Computed values

crystal, space group, theory, result
Zr2Cu2Zn, P4/mbm, r2SCAN meta-GGA, mean Bader charge (Zr) 1.51 e; mean Bader charge (Cu) -1.25 e; mean Bader charge (Zn) -0.52 e
Tl3YU2Se6, C2/m, r²SCAN+rVV10, energy above hull 12 meV/atom; cohesive energy 4.63 eV/atom; density 7.72 g/cm³; formation energy with spin-orbit coupling -1.275 eV/atom